{"formula": "monoclinic HfO2", "sg": "P21/c", "case": "As on Hf's site, net spin 1 μB at charge 0 and 0 μB at charge -1", "xc": "DFT-HSE06", "remark": "one charge is never the lowest (negative U); the host also self-traps holes; from an extrapolated curve; such barriers missed their lab check, and real ones can be far lower", "classical capture barrier from the configuration-coordinate curves (hole capture at charge -1) [eV]": 0.29}